Calculated properties

(010) ZrMg₂O₄ surface [C2/m], 8.3 Å thick film by r2SCAN+rVV10 -> calculated smallest direct gap 2.201 eV
BiInAu [P3m1], neutral antisite Bi on the In sublattice (site 3 of 3), 36-atom simulation cell by r2SCAN -> mean outward shift of the defect site's first shell of neighbours 0.088 Å, largest shift of a host atom 0.266 Å